Computed values

DFT (LDA) predicts that 1T-VS2 has a net magnetic moment of 0.00 μB per atom.
PBEsol+SOC predicts that cubic Mo-Ni-Ga compound Mo2NiGa in F-43m (same cell size and shape as Fe2NiGa) has a net magnetic moment of 0.00 μB per atom.
DFT (LDA) gives trigonal Cu2NiO2 (copper nickel oxide) in P-3m1 a net magnetic moment of 0.19 μB per atom.
DFT (LDA) predicts that Na2AuCoO4 in Pm has a net magnetic moment of 0.00 μB per atom.
vdW-DF2 predicts that rhombohedral RbRuF6 (rubidium ruthenium fluoride) in R-3m has a net magnetic moment of 0.38 μB per atom.
DFT (LDA) gives tetragonal Mn-Fe-Ni compound MnFe2Ni in I4/mmm ((001) biaxial strain, ε∥ = +2%, ε⊥ = 0) (remark: doubtful) a net magnetic moment of 0.49 μB per atom.
DFT (PBEsol) gives tetragonal Rb2NiBr5 (rubidium nickel bromide) in I4mm (same cell size and shape as Cs2NiBr5) a net magnetic moment of 0.12 μB per atom.
HSE03 gives orthorhombic Ti-Ag-Au compound TiAg2Au in Fmmm a net magnetic moment of 0.44 μB per atom.
rev-vdW-DF2 predicts that VMoSSe3 in P3m1 (on the lattice of TaMoSSe3) has a net magnetic moment of 0.15 μB per atom.
AM05 gives tetragonal FeSnSi (iron tin silicide) in I4/mmm a net magnetic moment of 0.10 μB per atom.
DFT (PBEsol) predicts that tetragonal Co-Cu-Al compound CoCuAl2 in P4/mmm has a net magnetic moment of 0.05 μB per atom.
DFT (PBEsol) predicts that tetragonal Y-Mo-Ga compound YMoGa in P4/nmm has a net magnetic moment of 0.18 μB per atom.
PBEsol0 predicts that rhombohedral CrSbF6 in R-3 has a net magnetic moment of 0.38 μB per atom.
DFT (PBEsol) gives cubic Zn2VO4 (zinc vanadium oxide) in Fd-3m a net magnetic moment of 0.14 μB per atom.
DFT (r2SCAN) predicts that orthorhombic Mn-Sn compound MnSn2 in Pnnm (remark: not the ground state) has a net magnetic moment of 1.11 μB per atom.
LAK gives L12 Co3Ti (remark: doubtful) a net magnetic moment of 0.71 μB per atom.
DFT (LDA) predicts that Co4PtNi in P6/mmm (at 12 GPa) has a net magnetic moment of 1.29 μB per atom.
DFT (PBEsol) gives antiperovskite Mn4N in Pm-3m (+1.5% uniaxial strain along [001], other dimensions held) (remark: doubtful) a net magnetic moment of 0.31 μB per atom. When unstrained Mn4N (Pm-3m) is measured, the saturation moment per atom is 0.2 μB (0 K).
vdW-DF2 predicts that trigonal RuSrTeO6 in P312 (under an applied pressure of 20 GPa) has a net magnetic moment of 0.22 μB per atom.
DFT (r2SCAN) predicts that tetragonal V-Ni-Pd compound VNi2Pd in P4/mmm has a net magnetic moment of 0.29 μB per atom.
hybrid DFT (HSE06) predicts that CoGa2Se4 in I-42m (-0.75% biaxial strain in the (001) plane) has a net magnetic moment of 0.00 μB per atom.
rev-vdW-DF2 predicts that tetragonal Fe-Pd-Cu compound FePd2Cu in P4/mmm (uniaxial [001] strain of -1.5%) has a net magnetic moment of 0.87 μB per atom.
hybrid DFT (HSE06) gives cubic Mn-Pd-Pb compound MnPd2Pb in Fm-3m ((001) biaxial strain, ε∥ = +2.4%, ε⊥ = 0) a net magnetic moment of 1.20 μB per atom.
r²SCAN0 gives CsOsF6 in R-3 (-1.5% uniaxial strain along [1-100]) a net magnetic moment of 0.38 μB per atom.
DFT (LDA) predicts that CrCo2Ni2 in C2/m (remark: doubtful) has a net magnetic moment of 0.42 μB per atom.
PBEsol+SOC gives tetragonal Zr-Fe-Zn compound Zr3FeZn2 in P4/mmm a net magnetic moment of 0.08 μB per atom.
AM05 gives orthorhombic V-Ag-Au compound V2Ag3Au5 in Amm2 a net magnetic moment of 0.02 μB per atom.
rev-vdW-DF2 gives orthorhombic Ni-Fe compound Ni2Fe3 in Immm a net magnetic moment of 1.72 μB per atom. Experimentally, Fe0.6Ni0.4 (alloy, Fm-3m) has a saturation moment per atom of 1.82 μB.
HSE06+SOC gives Cs2PuBr5Cl in Cm a net magnetic moment of 0.40 μB per atom.
PBEsol+SOC predicts that MnLi5 in Cmmm (remark: not the ground state) has a net magnetic moment of 0.68 μB per atom.
DFT (PBEsol) gives Co3Ge in Pm-3m a net magnetic moment of 0.68 μB per atom.
r²SCAN+SOC gives VFe3 in I4/mmm (remark: doubtful) a net magnetic moment of 1.47 μB per atom.